1. trigonal AcHgO6I in P312, (0001) in-plane biaxial strain of +3%: MACE-MPA-0 (machine-learned potential) energy relative to the unstrained cell 14.83 meV/atom, mean in-plane stress, positive in tension 4.839 GPa
2. tetragonal Cu2ZnGeTe4 in I-4: MACE-MPA-0 (machine-learned potential) (remark: without LO-TO splitting) top optical phonon 188 cm⁻¹
3. tetragonal HfPbO4 in I-4m2: GGA-PBEsol volume 15 Å³ per atom
4. AgHfNbO5 in C2/c: HSE computed smallest direct gap 4.027 eV
5. hexagonal RuB (ruthenium monoboride) in P-6m2, +3.6% biaxial strain in (11-20), no Poisson relaxation: HSE (remark: without LO-TO splitting) top optical phonon 473 cm⁻¹
6. CoIr3Sb4Se4 in R3, on the lattice of CoIr3Sb4Te4: HSE mean distance to the nearest neighbour 2.633 Å, mean distance from the Se site to its 4 nearest neighbours 2.644 Å
7. YAlGe in P-6m2: r²SCAN+D3(BJ)-ATM energy of formation -0.7 eV per atom
8. rhombohedral Pb2Ge3S2Se3 in R3m, at a pressure of 0.5 GPa: GGA-PBEsol volume 23 Å³ per atom